First-principles data

1. the gas-phase dissociative electron attachment e⁻ + WCl5(NHMe) → WCl5 + NHMe⁻: PBE0-D3(BJ)//ωB97X-D3(BJ) (remark: not checked against measurements) 0 K thermochemical threshold energy 1.92 eV
2. the gas-phase dissociative electron attachment e⁻ + GeH3(SMe) → GeH2(SMe) + H⁻: B2GP-PLYP-D3(BJ)//ωB97X-D3(BJ) (remark: not checked against measurements) 0 K thermochemical threshold energy 2.84 eV
3. the gas-phase dissociative electron attachment e⁻ + PH(CF3) → PH⁻ + CF3: r2SCAN-D4//ωB97X-D3(BJ) (remark: not checked against measurements) 0 K thermochemical threshold energy 1.72 eV
4. gas-phase dissociative electron attachment e⁻ + AlMe2(NMe3) → AlMe2⁻ + NMe3: CCSD(T)//ωB97X-D3(BJ) (remark: not checked against measurements) 0 K thermochemical threshold energy 0.11 eV
5. gas-phase dissociative ionization e⁻ + BBr3(OMe2) → BBr3⁺ + Me2O + 2 e⁻: CCSD(T)//ωB97X-D3(BJ) (remark: not checked against measurements) 0 K thermochemical threshold energy 11.09 eV
6. the gas-phase ion-pair formation e⁻ + SiMe(OEt)2 → SiMe(OEt)⁺ + OEt⁻ + e⁻: CCSD(T)//ωB97X-D3(BJ) (remark: not checked against measurements) 0 K thermochemical threshold energy 9.58 eV
7. the gas-phase dissociative ionization e⁻ + RhFCl → RhCl⁺ + F + 2 e⁻: r2SCAN-D4//ωB97X-D3(BJ) (remark: not checked against measurements) 0 K thermochemical threshold energy 13.00 eV
8. gas-phase electron–AlHCl2 collision process yielding the AlHCl⁺ fragment ion, a neutral Cl atom and 2 free electrons: ωB97M-V//ωB97X-D3(BJ) (remark: not checked against measurements) 0 K thermochemical threshold energy 12.44 eV